Calculations on monoclinic Bi<sub>2</sub>Te<sub>2</sub>O (space group C2/m, No. 12) with HSE06+D3(BJ) yield a computed band gap of 0.36 eV.